Formula & Space group & Functional & Result \\
\hline
cubic NiRhGa$_2$ & Fm$\bar{3}$m & r²SCAN & volume 13 Å³/atom \\
rhombohedral YPt$_5$Sb & R$\bar{3}$ & r²SCAN & formation energy -0.7 eV/atom \\